DFT (r2SCAN) predicts that the (10-10) surface of Ni5Al (P-62m) (7.4 Å film) has a surface energy per unit area of 2.55 J/m^2. DFT (PBEsol) predicts that the (110) surface of PtPd8As2 (C2/m) (3.8 Å film) has a surface energy per unit area of 1.52 J/m^2. DFT (r2SCAN) predicts that Rb2TeAt6(101) surface (I4/m) (20.2 Å thick film) has a surface energy per unit area of 0.07 J/m^2. DFT-LDA predicts that Mg4Rh2Ag3(10-10) surface (P-3m1) (7.7 Å thick film) (remark: doubtful: it includes the strain energy of another functional's geometry) has a surface energy per unit area of 1.77 J/m^2. r²SCAN+D3(BJ)-ATM predicts that antifluorite dilithium oxide(311) surface (5.5 Å thick film) has a surface energy per unit area of 1.83 J/m^2. DFT (PBEsol) predicts that Ir3RhAl4(100) surface (I4/mmm) (10.6 Å thick film) has a surface energy per unit area of 2.09 J/m^2. hybrid DFT (HSE06) predicts that the (010) surface of SrZn2Al5 (Immm) (11.0 Å film) (remark: doubtful: it includes the strain energy of another functional's geometry) has a surface energy per unit area of 0.87 J/m^2. DFT (PBEsol) predicts that La2Zr3Zn2(11-20) surface (R3m) (5.1 Å thick film) has a surface energy per unit area of 1.18 J/m^2. PET-OMat-S (machine-learned potential) gives the (100) surface of Au3Ag4In2 (C2/m) (8.8 Å film) a surface energy per unit area of 0.75 J/m^2. PET-OMat-S (machine-learned potential) predicts that Ge3C(010) surface (Imm2) (11.8 Å thick film) has a surface energy per unit area of 0.00 J/m^2. MACE-MPA-0 (machine-learned potential) predicts that the (001) surface of Mg8Ga (I4/mmm) (6.6 Å film) has a surface energy per unit area of 0.67 J/m^2. PET-OMat-S (machine-learned potential) predicts that the (110) surface of CoPt (P4/nmm) (7.6 Å film) has a surface energy per unit area of 2.14 J/m^2. hybrid DFT (HSE06) gives NiNbO4(100) surface (I41md) (9.8 Å thick film) (remark: doubtful: it includes the strain energy of another functional's geometry) a surface energy per unit area of 0.61 J/m^2. DFT (r2SCAN) predicts that In5P2As3(100) surface (C2) (4.7 Å thick film) has a surface energy per unit area of 0.99 J/m^2. r²SCAN+SOC predicts that the (0001) surface of Pt3AuSb8 (R-3) (7.5 Å film) (remark: doubtful: it includes the strain energy of another functional's geometry) has a surface energy per unit area of 1.19 J/m^2. DFT (r2SCAN) gives CaMgP(100) surface (I4/mmm) (10.2 Å thick film) a surface energy per unit area of 1.06 J/m^2.